Calculated properties

Within DFT (r2SCAN), Zr2CdN (Cmcm) is found to have a ρ of 7.534 g cm⁻³, an average nearest-neighbor distance of 2.378 Å, a lattice parameter a of 3.291 Å, a unit cell dimension b of 18.10 Å, a unit-cell edge length c of 4.572 Å and a ⟨d_NN⟩ (Cd site, 2-fold coordination) of 2.758 Å.

Within DFT (r2SCAN), LuScB4 (Pmmm) (remark: doubtful) is found to have a highest Γ-point phonon frequency of the simulation cell of 773.2 cm⁻¹.

In4BP4Sb (R3m) (at 3 GPa) was studied in rVV10 (remark: doubtful), where its electronic DOS in a window of about ±0.2 eV centered on the Fermi energy equals 0.128 states/eV per atom.

Within HISS, Rb2CrBr4 (I4/mmm) is found to have a maximum spin magnetic moment on a single atom of 3.735 μ_B.

Within PET-OMat-S (machine-learned potential), TiAg (Pmma) (biaxial ε_∥ = +1.2%, (010) plane) is found to have a lowest ω_opt(Γ) (< 0 if imaginary) of 84.83 cm⁻¹.

Within r2SCAN+rVV10, CsNaMgSe2 (I-4m2) is found to have a computed lowest direct band-gap energy E_dir of 2.943 eV.

Within DFT (PBEsol), MgTe2 (Pnnm) (remark: doubtful) is found to have a static dielectric constant κ of 14.7.

Within DFT (r2SCAN), Ag2In2Se3S (Pm) is found to have an electronic DOS in a window of about ±0.4 eV centered on the Fermi energy of 0.056 states/eV per atom, a highest Γ-point phonon frequency of the simulation cell of 342.2 cm⁻¹ and a ΔH_mix relative to AgInS2 (Pmn21) and AgInSe2 (Pmn21) of -3.598 meV/atom.

Within DFT (r2SCAN), SrTa2Si2C (P4/mmm) (lattice fixed to that of SrMo2Si2C) is found to have an electronic DOS in a window of about ±0.2 eV centered on the Fermi energy of 0.382 states/eV per atom, a free-carrier plasma energy averaged over all directions of 2.770 eV, a free-carrier plasma energy in the ab plane of 3.059 eV, an intraband plasma frequency ω_p (E ∥ c) of 2.072 eV, a ρ_0λ averaged over transport directions of 28.45 10⁻¹⁶ Ω m² and a (ρλ)_ab of 22.70 10⁻¹⁶ Ω m².

La2Ni3Ge (P-6m2) (biaxial ε_∥ = +0.5%, (0001) plane) was studied in MS0, where its electronic DOS in a window of about ±0.2 eV centered on the Fermi energy equals 0.653 states/eV per atom, its elastic strain energy equals 0.601 meV/atom and its average in-plane normal stress (+ tensile, − compressive) equals 0.858 GPa.

TaNbCo2Si2 (P-4m2) (+0.75% biaxial strain in the (001) plane) was studied in hybrid DFT (HSE06) (remark: doubtful: the step to a band edge, which was taken from another method's bands, may not hold here), where its computed bandgap equals 1.67 eV.

Within DFT (r2SCAN), BeHg3S2Se2 (Fmm2) (+1% biaxial strain in the (001) plane) (remark: without LO-TO splitting) is found to have a highest phonon wavenumber at q = 0 (without LO–TO splitting) of 519 cm⁻¹.